Computed values

compound	case	method	minimum Ag-Ni distance [Å]	minimum Ag-Al distance [Å]	q_Bader(Ag solute) [e]	segregation-induced normal expansion of the grain boundary, relative to the undecorated boundary [Å]
Ag substituting for Al at the Σ3 (111)[1-10] symmetric tilt grain boundary in CsCl-type NiAl	1.76 solute atoms per nm²	r²SCAN	2.69	2.89	-0.34	0.02